Q: What does HSE06 give for interstitial C next to interstitial F in diamond cubic Si (space group Fd-3m) (net spin 1 μB at charge 0 and 0 μB at charge -1) (remark: such barriers missed their lab check, and real ones can be far lower)?
A: The classical activation energy for electron capture at charge 0, from the CC diagram is 0.21 eV, the electron capture barrier from Marcus theory (initial charge state 0) is 0.21 eV and the Marcus barrier for valence-band hole capture by the -1 charge state is 0.96 eV.

Task: estimate the r²SCAN result for a pair made of a N-site vacancy and Ge replacing Al (V_N–Ge_Al) in wurtzite AlN (spin state with total moment 0 μB for defect charge 0 and 1 μB for defect charge -1, metastable form of the defect at charge 0) (remark: one charge is never the lowest (negative U); from an extrapolated curve; such barriers missed their lab check, and real ones can be far lower).
Answer: classical activation energy for electron capture at charge 0, from the CC diagram 0.00 eV

Task: estimate the r²SCAN result for Fe replacing La (Fe_La) in A-La2O3 (spin state with total moment 6 μB for defect charge +3 and 7 μB for defect charge +2, metastable form of the defect at charge +3) (remark: the same atoms are lower as another defect; may be a broken-symmetry spin state; the spin is unsure; a lower electronic state was found; such barriers missed their lab check, and real ones can be far lower).
Answer: classical activation energy for electron capture at charge +3, from the CC diagram 1.56 eV

Q: What does r²SCAN give for a C-site vacancy (V_C) in 3C-SiC (space group F-43m, cubic) (net magnetization 1 μB (q = +1), 0 μB (q = 0)) (remark: such barriers missed their lab check, and real ones can be far lower)?
A: The classical activation energy for electron capture at charge +1, from the CC diagram is 0.07 eV, the electron capture barrier from Marcus theory (initial charge state +1) is 0.07 eV and the Marcus barrier for valence-band hole capture by the 0 charge state is 0.35 eV.